Simulation summary

[r2SCAN+rVV10] MgCl2(10-14), ligand transfer Cl* + Hacac → acac* + HCl, which hands acac to a top Mg atom (originally bonded to 5 Cl), 1.56 nm² cell (remark: the saddle may be that of another motion): O-Mg separation at the saddle point (bond formed in the reaction) = 1.97 Å, H-Cl separation at the saddle point (bond formed in the reaction) = 1.29 Å, r(H-O) at the TS, bond broken = 3.33 Å, Cl-Mg distance at the transition state, a bond that the reaction breaks, shorter of two = 2.62 Å, Cl–Mg distance at the saddle point, longer of two bonds broken by the reaction = 3.63 Å, lower bound on the imaginary frequency of the transition state = 82 cm⁻¹